DFT results

According to HSE06 (partly with r2SCAN force constants) + T-matrix and Boltzmann transport, the C_In defect in InP (indium(III) phosphide) (off-centre C configuration, q = -1, n_def = 1 × 10^20 cm^-3, phonon–electron scattering omitted) (remark: the same calculation in r2SCAN missed its lab check on dopants that give free carriers; the defect's scattering is probably a little low; rough, as its electronic state depends on the k-points) has a reduction of the lattice thermal conductivity at 300 K of 70 % and an added thermal resistivity at 300 K of 33 m K/kW.
At the PBEsol (partly with r2SCAN force constants) + T-matrix and Boltzmann transport level, a vacancy on Ga's site in zinc-blende GaSb in F-43m (charge -3, no free-carrier scattering, 1e20 defects/cm³) (remark: the same calculation in r2SCAN missed its lab check on dopants that give free carriers; the defect's scattering is probably a little low; from a small supercell, whose images affect the defect strongly; the host's gap nearly or wholly closes in this functional; a lower structure may have been missed; this charge state may not be the stable one) shows a reduction of the lattice thermal conductivity at 300 K of 64 % and an added thermal resistivity at 300 K of 59 m K/kW.
According to HSE06 (partly with r2SCAN force constants) + T-matrix and Boltzmann transport, the Au_i defect in zinc blende Ge0.5Si0.5 in F-43m (ordered host, 1×10²⁰ defects per cm³ in charge state +1, excluding free-carrier scattering) (remark: the same calculation in r2SCAN missed its lab check on dopants that give free carriers; may not be converged in the phonon mesh; the real, disordered material conducts heat much less well; rough, as an atom is too loosely held to be harmonic) has a reduction of the lattice thermal conductivity at 300 K of 78 % and an added thermal resistivity at 300 K of 27 m K/kW.
At the r2SCAN + T-matrix and Boltzmann transport level, Cr on Al's site in wurtzite AlN in P63mc (neutral, 3 unpaired electrons, 1e20 defects/cm³, averaged over directions) (remark: this method missed its lab check; leaves out scattering by the defect's spin or reorientation) shows a reduction of the lattice thermal conductivity at 300 K of 58 % and an added thermal resistivity at 300 K of 4.0 m K/kW.
At the r2SCAN + T-matrix and Boltzmann transport level, the La_Be defect in bromellite (beryllia) (+1 charge state, 1 × 10²⁰ defects per cm³, excluding scattering by free carriers, isotropic average) (remark: this method missed its lab check on dopants that give free carriers; the defect's scattering is probably a little low) shows a reduction of the lattice thermal conductivity at 300 K of 69 % and an added thermal resistivity at 300 K of 6.2 m K/kW.
At the r2SCAN + T-matrix and Boltzmann transport level, the Cl_C defect in β-silicon carbide (q = +2, 1 unpaired spin, defect density 1e20 cm⁻³, without phonon-carrier scattering) (remark: this method missed its lab check on dopants that give free carriers; the defect's scattering is probably a little low; leaves out scattering by the defect's spin or reorientation; may not be converged in the phonon mesh) shows a reduction of the lattice thermal conductivity at 300 K of 52 % and an added thermal resistivity at 300 K of 2.1 m K/kW.
According to PBEsol (partly with r2SCAN force constants) + T-matrix and Boltzmann transport, the Sn_Te defect in ZnTe (zinc telluride) (defects of charge -2 at 1 × 10²⁰ cm⁻³, no scattering by free electrons or holes) (remark: the same calculation in r2SCAN missed its lab check on dopants that give free carriers; the defect's scattering is probably a little low; the change in the bonds probably reaches beyond the atoms calculated) has a reduction of the lattice thermal conductivity at 300 K of 31 % and an added thermal resistivity at 300 K of 21 m K/kW.
At the r2SCAN + T-matrix and Boltzmann transport level, the Mn_Ga defect in ZnInGaO4 (indium gallium zinc oxide) in R3m (ordered supercell, charge state 0, 4 unpaired spins, 1E+20 defects/cc, isotropic average) (remark: this method missed its lab check; leaves out scattering by the defect's spin or reorientation; the real, disordered material conducts heat much less well; probably a little high, from the phonon mesh) shows a reduction of the lattice thermal conductivity at 300 K of 2.8 % and an added thermal resistivity at 300 K of 1.2 m K/kW.